DFT results

We ran r²SCAN on Er2O2Se (P-3m1) (at 300 K) and found that its lattice heat conductivity is 15 W/(m·K), its isotopically pure κph is 16 W/(m·K), its lattice thermal conductivity κL for 100 nm grains is 9.7 W/(m·K), its phonon thermal diffusivity Dph is 7.2 mm²/s, its volumetric specific heat at constant volume is 2.14 MJ/(m³ K) and its anharmonic phonon linewidth as a percentage of phonon frequency (weighted by heat capacity) is 0.98.

When Sr3MgGe2O8 (C2/c) (at 300 K) is calculated with r²SCAN, the phonon thermal conductivity along the a axis is 1.6 W/(m·K), the κL along b is 1.4 W/(m·K) and the c-axis phonon thermal conductivity kph is 1.7 W/(m·K).

We ran r²SCAN on WRh3 (P63/mmc) (at 600 K) (remark: metallic, and in good metals electrons carry most of the heat; by r2SCAN, their part is 34 W/(m K) at 300 K; the lattice part leaves out scattering by electrons, so may be too high) and found that its lattice heat conductivity is 6.8 W/(m·K), its isotopically pure κph is 6.9 W/(m·K), its lattice thermal conductivity κL for 100 nm grains is 5.7 W/(m·K), its phonon thermal diffusivity Dph is 2.4 mm²/s, its volumetric specific heat at constant volume is 2.90 MJ/(m³ K) and its anharmonic phonon linewidth as a percentage of phonon frequency (weighted by heat capacity) is 1.2.

We ran r²SCAN on Cs2Al2Sb2O7 (P-3m1) (at 600 K) and found that its phonon thermal conductivity along the a axis is 1.8 W/(m·K), its κL along b is 1.8 W/(m·K) and its c-axis phonon thermal conductivity kph is 0.66 W/(m·K).

When 2-MnP4 (at 300 K) is calculated with r²SCAN, the lattice heat conductivity is 58 W/(m·K), the isotopically pure κph is 58 W/(m·K), the lattice thermal conductivity κL for 100 nm grains is 29 W/(m·K), the phonon thermal diffusivity Dph is 26 mm²/s, the volumetric specific heat at constant volume is 2.27 MJ/(m³ K) and the anharmonic phonon linewidth as a percentage of phonon frequency (weighted by heat capacity) is 0.17.

We ran r²SCAN on AgCrSnSe2S2 (Imm2) (at 300 K) and found that its lattice heat conductivity is 2.5 W/(m·K), its isotopically pure κph is 2.5 W/(m·K), its lattice thermal conductivity κL for 100 nm grains is 1.5 W/(m·K), its phonon thermal diffusivity Dph is 1.5 mm²/s, its volumetric specific heat at constant volume is 1.73 MJ/(m³ K) and its anharmonic phonon linewidth as a percentage of phonon frequency (weighted by heat capacity) is 1.9.

When La3Y13O24 (C2) (at 600 K) is calculated with r²SCAN, the lattice heat conductivity is 4.1 W/(m·K), the isotopically pure κph is 4.1 W/(m·K), the lattice thermal conductivity κL for 100 nm grains is 2.9 W/(m·K), the phonon thermal diffusivity Dph is 1.6 mm²/s, the volumetric specific heat at constant volume is 2.53 MJ/(m³ K) and the anharmonic phonon linewidth as a percentage of phonon frequency (weighted by heat capacity) is 3.6.

When LuCuS2 (P3m1) (at 300 K) is calculated with r²SCAN, the phonon thermal conductivity along the a axis is 6.0 W/(m·K), the κL along b is 6.0 W/(m·K) and the c-axis phonon thermal conductivity kph is 4.4 W/(m·K).

We ran r²SCAN on ZnGeAs2 (P-4m2) (at 600 K) and found that its phonon thermal conductivity along the a axis is 12 W/(m·K), its κL along b is 12 W/(m·K) and its c-axis phonon thermal conductivity kph is 9.9 W/(m·K).